Simulation summary

Compound	Space group	Method	Incompressibility [GPa]
monoclinic Mo1 S6 Se2 Sn3	C2/m, #12	PET-OMat-S (machine-learned potential)	32
ZrSn3S7Se	R3m	PET-OMat-S (machine-learned potential)	34
trigonal As2 La1 Pd2 Sr1	P-3m1, #164	PET-OMat-S (machine-learned potential)	72
orthorhombic H2 Li2 O1 S1	Pmn21, #31	PBEsol	33
rhombohedral Na1 S1 Se1 Y1	R3m, #160	PBEsol	45
trigonal Cd1 Pb4 S6 Sn1	P-3m1, #164	PBEsol	64
cubic Ga1 Mo1 Ti2	Fm-3m, #225	PET-OMAD-S (machine-learned potential)	155
Be4SO3	P-43m	HSE06	174
Y2AgO2	I4/mmm	HSE06	79
cubic O2 Sb1 Sc6 Ta1	Fm-3m, #225	HSE12s	110
triclinic F4 In1 Lu3 O4	P1, #1	PBEsol	134
cubic Au1 Nb6 Ta1	Pm-3, #200	MACE-MPA-0 (machine-learned potential)	168
tetragonal Ag1 Nb2 Ru1	P4/mmm, #123	HSE06	210
Ta3Co4Rh	Cmmm	PBEsol	259
monoclinic Ba1 Pb3 S2 Se4 Sr2	C2, #5	PET-MAD-S 1.6 (machine-learned potential)	46
cubic As1 N1 Nb3	Pm-3m, #221	PBEsol	223